Calculated properties

With TASK, we obtain for Si_db (back-bonded to two Si and one Ge) in the vicinity of the interface of a nitrided SiO₂ film on Si₀.₇₅Ge₀.₂₅(110) pseudomorphic to Si (0.7 Å into the Si0.75Ge0.25 from interface 1) (remark: one site in one model; the same calculation in HSE06 failed its lab check on Si and SiC) a 0/-1 trap level above the Si₀.₇₅Ge₀.₂₅ valence band edge of 0.47 eV. Calculations on one fluorine atom on suspended defect-free monolayer 1H-WS₂ (at the transition state for passing through) with r2SCAN+rVV10 yield a deformation energy E_def of the sheet of 2.11 eV and a net magnetic moment of 1 Bohr magnetons. Calculations on a polar o-phase (Pca21) Hf₀.₅Zr₀.₅O₂ (101) film with 8 layers of metal ions and vacuum on both sides (polar axis c, Hf and Zr in alternate planes, with 4 H2O taken up on each face and 1 × (H⁺ taken off on the positive face and H⁺ added on the negative face) per 37 Å² cell) with r2SCAN+rVV10 (remark: not checked against measurements) yield a mean M–(μ_3-O) bond distance on the face with negative bound charge of 2.12 Å, an avg. O Bader charge (bound to 3 cations, negative polar face) of -1.31 e, an average cation–OH bond length for 1-fold coordinated OH on the negative polar surface of 2.16 Å, an average QTAIM charge of OH with 1 cation neighbor at the surface with negative polarization charge of -0.68 e, a mean length of the bonds from OH to its 2 coordinating metal ions at the negative polar termination of 2.22 Å and an average net Bader charge of 2-fold cation-coordinated OH at the negative polar surface of -0.70 e. With r2SCAN+rVV10, we obtain for the reaction Si-N + H2 → Si-H + H-N of one molecule with one Si-N bond in amorphous Si3N4 (at one 1.79 Å bond picked for a low transition state, with the attacked Si bonded to 4 N, and the leaving N to 3 Si at angles of 108° and 123° to the bond, with the molecule beside it, before it reacts) (remark: a learned potential made the glass) a q_Bader(attacked Si) of 3.03 e, a Bader charge on the leaving N atom of -2.29 e, a Bader charge on the attacking H atom of the molecule of -0.05 e and an atoms-in-molecules (AIM) net charge of the transferred hydrogen of 0.02 e. Calculations on the prereaction complex for gas-phase formation of Ru(SiH₃)₂Cl₂(CO)₂ from RuCl₂(CO)₂ and Si₂H₆ by oxidative addition (OA) (singlet) with ωB97M-V//ωB97X-D3(BJ) (remark: not checked against measurements) yield a H − H(separated reactants) at 298 K of -92.5 kJ/mol. Calculations on the reactant complex of the gas-phase oxidative addition Ru(acac)2(CO) + NH3 → RuH(acac)2(NH2)(CO) (singlet; acac: acetylacetonate) with ωB97X-D3(BJ) yield a distance between the N and H atoms whose bond is broken in the reaction of 1.02 Å, a Mayer bond order of the reaction's scissile N–H bond of 0.96, a Ru–N distance (bond formed in the reaction) of 2.12 Å, a Ru-N Mayer bond order (bond formed by the reaction) of 0.51, a Ru–H distance (bond formed in the reaction) of 2.59 Å and a Ru-H Mayer bond order (bond formed by the reaction) of 0.03. With r2SCAN+rVV10, we obtain for Hf(NMe2)4 adsorbed on fluorinated monoclinic ZrO2(-111), with 18.0 F per nm² (coverage 0.75 per nm², intact) (remark: the surface is metastable, as it has a lower form; a bond of the surface opens) a net QTAIM charge of the adsorbate of 0.51 e and an E_vac(after adsorption) − E_vac(before adsorption) of -1.97 eV. Calculations on a polar orthorhombic Hf₀.₅Zr₀.₅O₂(111) thin film (space group Pca2_1) with rhodium (111) top and bottom electrodes shorted together (6 cation planes thick, ordered alloy, fcc Rh strained to fit the film, abrupt single-domain model, polarization counted from cubic fluorite, polarized from bottom to top, with one O vacancy in the outermost layer at the top interface, one per 45 Å², neutral cell) with r2SCAN+rVV10 (remark: not checked against measurements) yield a ΔE_vac (ref. O₂, 0 K, uncorrected) of 3.64 eV, a defect-induced change in total Bader electron population of the bottom electrode's host atoms of 0.01 and a Bader electron transfer from the defect to the top electrode atoms of 0.82.